HSE06 (relaxed in HSE06) + transition-state theory with r²SCAN prefactors predicts that a V_O–2H complex in amorphous InGaZnO<sub>4</sub> (quench rate 3 K/ps) (mean value over the sites) (remark: a learned potential made the glass; not checked against measurements; in r2SCAN it would probably ionise first at some sites) has a log10 of the lowest-barrier hop's rate per second (charge 0, H moves among the metals, at 100 °C) of 3.6.